Relaxed structures from a DFT study of Ge on Si's site at the perfect screw dislocation in Si (Fd-3m)

They can include metastable forms and reference structures, such as a clean host or a free molecule. Learned potentials proposed many of the starting structures, and made any amorphous part.

The defect in the dipole's cell (GeSi575), relaxed in r2SCAN:
576
Lattice="20.3435 -18.8596 1.9249 19.8426 18.8596 -1.9245 0 0 15.3992" pbc="T T T"
Si 28.89 9.815 -0.957
Si 13.283 8.966 -0.687
Si 26.655 9.075 -0.734
Si 13.278 6.611 -0.624
Si 24.411 13.009 -0.574
Si 17.762 5.877 -0.459
Si 24.436 5.932 -0.533
Si 19.972 9.04 -0.491
Si 15.503 9.773 -0.55
Si 22.194 9.845 -0.534
Si 15.503 12.131 -0.518
Si 22.187 12.203 -0.483
Si 19.98 6.683 -0.449
Si 17.721 12.933 -0.443
Si 17.79 3.523 -0.319
Si 17.701 15.288 -0.312
Si 19.911 16.105 -0.291
Si 13.569 -0.452 0.049
Si 15.733 0.364 -0.028
Si 39.062 0.386 0.008
Si 19.851 18.457 -0.045
Si 5.595 0.441 0.08
Si 28.789 0.537 0.277
Si 24.645 -3.503 0.398
Si 13.503 -2.811 0.359
Si 5.485 2.786 0.358
Si 34.526 3.471 0.387
Si 26.866 -2.694 0.544
Si 32.307 2.65 0.508
Si 11.318 -3.702 0.643
Si 7.717 3.509 0.608
Si 11.306 -6.021 0.717
Si 7.71 5.884 0.704
Si 29.145 -6.673 0.84
Si 30.015 6.671 0.844
Si 30.021 9.03 0.919
Si 9.054 -6.686 1.043
Si 9.925 9.017 0.973
Si 9.925 6.653 1.051
Si 31.359 -5.901 1.187
Si 27.751 3.687 1.241
Si 27.763 6.006 1.169
Si 12.161 9.761 1.194
Si 25.545 9.849 1.24
Si 31.352 -3.526 1.282
Si 14.408 5.846 1.348
Si 25.544 12.214 1.301
Si 6.762 -2.664 1.378
Si 12.203 2.678 1.351
Si 16.631 6.646 1.441
Si 23.322 6.708 1.406
Si 16.625 9.002 1.392
Si 23.317 9.065 1.374
Si 18.845 9.806 1.434
Si 14.38 12.913 1.395
Si 4.543 -3.487 1.5
Si 33.584 -2.803 1.531
Si 25.562 2.803 1.523
Si 14.424 3.487 1.494
Si 21.103 5.904 1.483
Si 18.837 12.162 1.477
Si 21.055 12.968 1.466
Si 10.284 -0.549 1.603
Si 18.914 2.736 1.639
Si 21.125 3.548 1.616
Si 21.027 15.322 1.605
Si 33.476 -0.458 1.807
Si 25.484 0.448 1.811
Si 23.329 -0.381 1.914
Si 2.197 0.416 1.906
Si 12.403 0.354 1.883
Si 18.987 0.386 1.905
Si 35.7 0.36 1.908
Si 16.78 -0.431 1.955
Si 6.675 -0.339 2.027
Si 19.157 -16.121 2.179
Si 21.368 -15.305 2.201
Si 21.279 -3.539 2.21
Si 16.831 -2.784 2.186
Si 21.347 -12.951 2.332
Si 19.088 -6.7 2.338
Si 21.307 -5.893 2.349
Si 14.619 -3.588 2.29
Si 23.49 -2.723 2.257
Si 35.656 2.704 2.263
Si 4.36 3.575 2.284
Si 16.881 -12.219 2.371
Si 23.565 -12.148 2.408
Si 16.875 -9.861 2.422
Si 23.565 -9.79 2.441
Si 19.096 -9.056 2.38
Si 14.631 -5.943 2.419
Si 14.658 -13.025 2.461
Si 25.79 -6.627 2.516
Si 10.153 -2.773 2.511
Si 12.413 -9.09 2.621
Si 25.785 -8.983 2.579
Si 12.416 -6.741 2.629
Si 28.043 -3.501 2.586
Si 31.158 3.487 2.553
Si 28.03 -5.868 2.704
Si 8.812 2.868 2.655
Si 31.154 5.851 2.693
Si 28.839 0.575 2.788
Si 8.709 0.562 2.931
Si 28.892 9.828 2.899
Si 7.934 -5.867 3.035
Si 11.058 5.85 3.045
Si 32.508 -6.748 3.11
Si 28.911 2.875 3.079
Si 26.662 9.073 3.144
Si 7.945 -3.498 3.154
Si 30.249 -2.772 3.229
Si 11.06 3.483 3.184
Si 13.282 6.635 3.232
Si 26.661 6.715 3.156
Si 13.276 8.998 3.169
Si 24.438 5.932 3.328
Si 15.503 9.781 3.301
Si 22.191 9.838 3.313
Si 15.497 12.137 3.332
Si 24.408 12.998 3.265
Si 34.712 -3.591 3.449
Si 17.755 5.869 3.389
Si 19.975 6.677 3.398
Si 19.969 9.033 3.356
Si 22.186 12.195 3.364
Si 17.716 12.941 3.409
Si 3.394 -2.718 3.483
Si 15.563 2.698 3.475
Si 17.779 3.513 3.526
Si 24.454 3.577 3.454
Si 17.693 15.297 3.542
Si 36.924 -2.785 3.552
Si 22.244 2.768 3.563
Si 19.904 16.108 3.564
Ge 26.773 -0.338 3.715
Si 3.241 -0.378 3.821
Si 36.875 -0.432 3.782
Si 15.604 0.356 3.83
Si 22.291 0.418 3.831
Si 39.081 0.385 3.834
Si 19.831 18.458 3.829
Si 13.379 -0.459 3.931
Si 20.101 -0.402 3.859
Si 5.406 0.436 3.899
Si 32.506 0.356 3.856
Si 22.494 -16.093 4.1
Si 18.03 -15.345 4.137
Si 17.951 -3.569 4.126
Si 20.162 -2.753 4.105
Si 30.388 -0.549 4.132
Si 24.633 -3.494 4.247
Si 13.489 -2.803 4.208
Si 5.472 2.795 4.21
Si 34.519 3.488 4.249
Si 18.006 -12.989 4.275
Si 24.687 -12.931 4.335
Si 20.226 -12.181 4.266
Si 20.219 -9.823 4.308
Si 15.755 -6.725 4.331
Si 22.436 -6.661 4.3
Si 17.973 -5.923 4.257
Si 13.541 -12.24 4.433
Si 15.758 -9.082 4.363
Si 22.441 -9.019 4.351
Si 24.657 -5.855 4.398
Si 26.858 -2.702 4.373
Si 32.298 2.68 4.387
Si 26.91 -12.15 4.507
Si 13.539 -9.887 4.499
Si 26.91 -9.795 4.521
Si 11.257 -3.526 4.457
Si 7.657 3.685 4.495
Si 11.265 -5.901 4.554
Si 7.669 6.004 4.57
Si 29.148 -6.686 4.696
Si 30.019 6.652 4.686
Si 29.14 -9.044 4.768
Si 9.929 9.025 4.825
Si 30.019 9.015 4.763
Si 9.05 -6.668 4.901
Si 9.922 6.667 4.897
Si 31.4 -6.022 5.021
Si 27.803 5.883 5.033
Si 31.413 -3.702 5.095
Si 27.811 3.507 5.129
Si 12.158 9.777 5.071
Si 25.53 9.872 5.088
Si 6.771 -2.697 5.199
Si 12.213 2.649 5.228
Si 14.408 5.832 5.195
Si 16.625 9 5.24
Si 23.311 9.067 5.224
Si 25.53 12.225 5.154
Si 4.55 -3.504 5.338
Si 14.432 3.47 5.347
Si 21.095 5.907 5.332
Si 16.63 6.641 5.291
Si 23.313 6.71 5.256
Si 18.848 9.805 5.281
Si 18.842 12.163 5.322
Si 14.382 12.914 5.255
Si 21.062 12.971 5.313
Si 33.598 -2.812 5.38
Si 25.577 2.792 5.385
Si 8.689 0.532 5.452
Si 18.905 2.737 5.485
Si 21.116 3.552 5.463
Si 21.038 15.328 5.45
Si 33.667 -0.453 5.691
Si 6.571 -0.373 5.732
Si 18.966 0.385 5.731
Si 25.67 0.454 5.69
Si 16.777 -0.434 5.758
Si 23.454 -0.373 5.766
Si 2.195 0.415 5.805
Si 35.831 0.361 5.768
Si 12.3 0.323 5.877
Si 19.165 -16.125 6.024
Si 21.376 -15.314 6.047
Si 16.824 -2.785 6.026
Si 14.613 -3.594 6.134
Si 21.288 -3.53 6.065
Si 23.504 -2.716 6.117
Si 35.676 2.702 6.105
Si 4.357 3.574 6.14
Si 21.353 -12.958 6.18
Si 16.883 -12.212 6.224
Si 19.099 -9.05 6.233
Si 19.092 -6.694 6.192
Si 21.312 -5.886 6.202
Si 14.661 -13.015 6.322
Si 23.572 -12.155 6.258
Si 16.877 -9.854 6.275
Si 23.565 -9.799 6.29
Si 14.63 -5.949 6.26
Si 12.407 -9.089 6.443
Si 25.791 -9.017 6.423
Si 12.407 -6.732 6.431
Si 25.785 -6.655 6.36
Si 28.01 -3.511 6.415
Si 8.821 2.754 6.362
Si 31.123 3.481 6.432
Si 10.162 -2.883 6.504
Si 28.012 -5.875 6.551
Si 31.135 5.851 6.552
Si 30.359 -0.579 6.655
Si 28.89 9.815 6.743
Si 10.265 -0.578 6.781
Si 7.917 -5.863 6.893
Si 30.257 -2.885 6.935
Si 11.041 5.846 6.888
Si 32.503 -6.728 7.009
Si 7.915 -3.498 7.033
Si 11.028 3.478 7.006
Si 26.652 6.725 6.958
Si 13.283 8.966 7.012
Si 26.655 9.074 6.966
Si 28.915 2.756 7.076
Si 13.278 6.61 7.076
Si 15.503 9.772 7.15
Si 24.411 13.009 7.126
Si 17.762 5.877 7.241
Si 24.436 5.93 7.17
Si 19.972 9.04 7.208
Si 22.193 9.845 7.166
Si 15.503 12.13 7.182
Si 22.187 12.203 7.217
Si 34.709 -3.592 7.305
Si 3.413 -2.72 7.324
Si 15.579 2.706 7.334
Si 24.446 3.577 7.301
Si 19.98 6.683 7.251
Si 17.721 12.933 7.257
Si 36.919 -2.783 7.414
Si 22.235 2.767 7.404
Si 17.789 3.522 7.381
Si 17.7 15.288 7.387
Si 19.911 16.105 7.409
Si 32.394 0.322 7.56
Si 22.28 0.414 7.639
Si 13.568 -0.453 7.749
Si 3.37 -0.377 7.679
Si 20.075 -0.403 7.687
Si 26.664 -0.372 7.715
Si 36.874 -0.434 7.682
Si 15.733 0.364 7.672
Si 39.062 0.387 7.709
Si 19.851 18.457 7.655
Si 5.595 0.441 7.78
Si 22.488 -16.092 7.961
Si 18.042 -15.338 7.982
Si 17.941 -3.564 7.973
Si 20.152 -2.753 7.951
Si 28.784 0.533 7.985
Si 18.013 -12.984 8.122
Si 20.231 -12.179 8.112
Si 22.437 -6.663 8.15
Si 17.964 -5.921 8.106
Si 24.643 -3.505 8.099
Si 13.503 -2.812 8.059
Si 5.485 2.785 8.058
Si 34.525 3.47 8.087
Si 24.689 -12.93 8.195
Si 20.223 -9.823 8.155
Si 15.751 -9.082 8.214
Si 22.443 -9.02 8.199
Si 15.745 -6.724 8.183
Si 24.66 -5.863 8.244
Si 26.864 -2.697 8.242
Si 32.306 2.648 8.208
Si 13.524 -12.23 8.286
Si 13.523 -9.865 8.347
Si 11.318 -3.702 8.343
Si 7.717 3.509 8.308
Si 26.904 -12.13 8.406
Si 26.908 -9.779 8.399
Si 11.306 -6.021 8.417
Si 7.71 5.884 8.404
Si 29.145 -6.674 8.543
Si 30.014 6.67 8.544
Si 29.144 -9.037 8.621
Si 30.021 9.029 8.619
Si 9.054 -6.686 8.742
Si 9.925 9.015 8.674
Si 9.925 6.652 8.752
Si 31.359 -5.902 8.887
Si 27.749 3.685 8.943
Si 27.762 6.004 8.869
Si 12.161 9.761 8.894
Si 25.545 9.849 8.939
Si 31.352 -3.527 8.982
Si 14.408 5.845 9.048
Si 25.544 12.214 9.001
Si 6.762 -2.665 9.078
Si 12.202 2.678 9.05
Si 16.63 6.646 9.14
Si 23.321 6.71 9.106
Si 16.625 9.002 9.091
Si 23.316 9.067 9.074
Si 18.845 9.806 9.133
Si 14.38 12.913 9.095
Si 4.543 -3.487 9.2
Si 33.584 -2.803 9.231
Si 25.564 2.795 9.229
Si 14.423 3.487 9.193
Si 21.102 5.904 9.183
Si 18.837 12.162 9.176
Si 21.055 12.968 9.165
Si 10.283 -0.55 9.302
Si 18.913 2.736 9.339
Si 21.124 3.548 9.316
Si 21.027 15.322 9.305
Si 33.474 -0.458 9.507
Si 25.497 0.436 9.546
Si 23.333 -0.381 9.619
Si 2.197 0.416 9.606
Si 12.402 0.354 9.583
Si 18.984 0.386 9.606
Si 35.699 0.36 9.608
Si 16.778 -0.431 9.656
Si 6.675 -0.34 9.727
Si 19.158 -16.121 9.879
Si 21.368 -15.305 9.901
Si 21.277 -3.54 9.91
Si 16.83 -2.784 9.886
Si 21.347 -12.95 10.032
Si 19.087 -6.7 10.038
Si 21.306 -5.894 10.049
Si 14.618 -3.589 9.989
Si 23.487 -2.723 9.957
Si 35.655 2.704 9.962
Si 4.36 3.575 9.984
Si 16.881 -12.22 10.071
Si 23.566 -12.147 10.108
Si 16.874 -9.862 10.122
Si 23.565 -9.79 10.141
Si 19.096 -9.057 10.08
Si 14.63 -5.944 10.119
Si 14.657 -13.026 10.161
Si 25.79 -6.628 10.216
Si 10.153 -2.773 10.21
Si 12.413 -9.09 10.321
Si 25.785 -8.983 10.279
Si 12.416 -6.742 10.329
Si 28.039 -3.495 10.287
Si 31.153 3.481 10.253
Si 28.027 -5.864 10.405
Si 8.812 2.868 10.355
Si 31.151 5.847 10.393
Si 28.803 0.56 10.507
Si 8.709 0.562 10.631
Si 28.892 9.829 10.599
Si 7.933 -5.867 10.734
Si 11.058 5.849 10.745
Si 32.508 -6.748 10.81
Si 28.905 2.867 10.782
Si 26.661 9.074 10.843
Si 7.945 -3.498 10.854
Si 30.248 -2.772 10.927
Si 11.06 3.483 10.883
Si 13.282 6.635 10.932
Si 26.66 6.717 10.855
Si 13.277 8.998 10.869
Si 24.437 5.933 11.028
Si 15.503 9.781 11
Si 22.19 9.84 11.013
Si 15.497 12.137 11.032
Si 24.408 12.999 10.964
Si 34.712 -3.591 11.149
Si 17.755 5.87 11.088
Si 19.975 6.677 11.097
Si 19.969 9.034 11.056
Si 22.185 12.197 11.063
Si 17.716 12.941 11.109
Si 3.393 -2.718 11.182
Si 15.562 2.698 11.175
Si 17.778 3.513 11.226
Si 24.453 3.578 11.153
Si 17.692 15.297 11.241
Si 36.924 -2.785 11.252
Si 22.243 2.768 11.262
Si 19.904 16.108 11.264
Si 26.769 -0.34 11.413
Si 3.241 -0.378 11.521
Si 36.874 -0.432 11.482
Si 15.602 0.356 11.53
Si 22.289 0.417 11.532
Si 39.081 0.385 11.533
Si 19.831 18.458 11.529
Si 13.377 -0.459 11.631
Si 20.099 -0.402 11.559
Si 5.406 0.437 11.599
Si 32.499 0.356 11.554
Si 22.494 -16.093 11.799
Si 18.03 -15.345 11.837
Si 17.95 -3.569 11.826
Si 20.161 -2.754 11.805
Si 30.381 -0.549 11.834
Si 24.636 -3.486 11.944
Si 13.488 -2.804 11.908
Si 5.472 2.795 11.909
Si 34.519 3.488 11.949
Si 18.006 -12.988 11.975
Si 24.687 -12.931 12.035
Si 20.227 -12.18 11.966
Si 20.22 -9.822 12.007
Si 15.754 -6.726 12.031
Si 22.438 -6.658 11.999
Si 17.972 -5.924 11.956
Si 13.538 -12.242 12.132
Si 15.757 -9.083 12.063
Si 22.443 -9.017 12.05
Si 24.66 -5.849 12.096
Si 26.855 -2.666 12.064
Si 32.297 2.681 12.087
Si 26.91 -12.15 12.207
Si 13.538 -9.889 12.199
Si 26.91 -9.795 12.22
Si 11.257 -3.526 12.157
Si 7.657 3.686 12.195
Si 11.265 -5.901 12.253
Si 7.669 6.005 12.27
Si 29.147 -6.685 12.395
Si 30.019 6.653 12.385
Si 29.139 -9.043 12.468
Si 9.929 9.025 12.523
Si 30.019 9.016 12.462
Si 9.049 -6.668 12.601
Si 9.922 6.667 12.596
Si 31.399 -6.021 12.721
Si 27.803 5.886 12.732
Si 31.411 -3.702 12.795
Si 27.81 3.512 12.827
Si 12.158 9.777 12.771
Si 25.53 9.873 12.787
Si 6.771 -2.696 12.898
Si 12.213 2.649 12.928
Si 14.408 5.833 12.895
Si 16.625 9 12.939
Si 23.311 9.069 12.923
Si 25.53 12.226 12.854
Si 4.55 -3.503 13.037
Si 14.432 3.47 13.047
Si 21.095 5.908 13.032
Si 16.63 6.641 12.991
Si 23.312 6.712 12.955
Si 18.848 9.805 12.981
Si 18.842 12.163 13.022
Si 14.382 12.914 12.954
Si 21.062 12.972 13.013
Si 33.596 -2.812 13.079
Si 25.579 2.789 13.079
Si 8.689 0.532 13.152
Si 18.904 2.737 13.184
Si 21.115 3.553 13.162
Si 21.038 15.328 13.15
Si 33.664 -0.452 13.388
Si 6.571 -0.372 13.432
Si 18.964 0.385 13.429
Si 25.69 0.444 13.356
Si 16.775 -0.434 13.457
Si 23.464 -0.372 13.46
Si 2.195 0.415 13.505
Si 35.829 0.361 13.466
Si 12.299 0.324 13.577
Si 19.165 -16.125 13.723
Si 21.376 -15.314 13.746
Si 16.823 -2.785 13.726
Si 14.613 -3.594 13.834
Si 21.289 -3.529 13.764
Si 23.505 -2.714 13.816
Si 35.675 2.702 13.804
Si 4.357 3.574 13.84
Si 21.353 -12.958 13.879
Si 16.883 -12.212 13.924
Si 19.099 -9.05 13.933
Si 19.093 -6.693 13.891
Si 21.313 -5.886 13.902
Si 14.661 -13.015 14.022
Si 23.572 -12.154 13.957
Si 16.877 -9.854 13.974
Si 23.565 -9.798 13.989
Si 14.63 -5.949 13.959
Si 12.407 -9.089 14.142
Si 25.792 -9.015 14.122
Si 12.407 -6.732 14.13
Si 25.786 -6.652 14.059
Si 28.008 -3.5 14.11
Si 8.821 2.755 14.061
Si 31.125 3.483 14.131
Si 28.011 -5.867 14.247
Si 10.162 -2.883 14.204
Si 31.135 5.852 14.251
Si 30.362 -0.579 14.352
Si 10.265 -0.577 14.481
Si 7.917 -5.862 14.593
Si 30.256 -2.884 14.634
Si 11.041 5.846 14.587
Si 32.502 -6.727 14.708
Si 7.915 -3.497 14.732
Si 11.028 3.478 14.705
Si 26.652 6.727 14.657
Si 28.916 2.76 14.771
Si 34.708 -3.592 15.004
Si 3.413 -2.72 15.024
Si 15.579 2.706 15.034
Si 24.446 3.578 14.994
Si 36.918 -2.783 15.113
Si 22.236 2.768 15.102
Si 32.395 0.324 15.26
Si 22.282 0.414 15.332
Si 3.371 -0.376 15.378
Si 20.076 -0.403 15.383
Si 26.668 -0.37 15.4
Si 36.873 -0.433 15.38
Si 22.488 -16.091 15.66
Si 18.042 -15.338 15.682
Si 17.942 -3.564 15.673
Si 20.153 -2.753 15.651
Si 18.013 -12.984 15.822
Si 20.231 -12.179 15.812
Si 22.438 -6.662 15.849
Si 17.965 -5.92 15.805
Si 24.689 -12.93 15.895
Si 20.223 -9.823 15.855
Si 15.751 -9.081 15.914
Si 22.444 -9.019 15.898
Si 15.746 -6.724 15.882
Si 24.661 -5.862 15.944
Si 13.525 -12.229 15.985
Si 13.523 -9.865 16.047
Si 26.904 -12.129 16.105
Si 26.908 -9.778 16.098
Si 29.144 -9.036 16.318
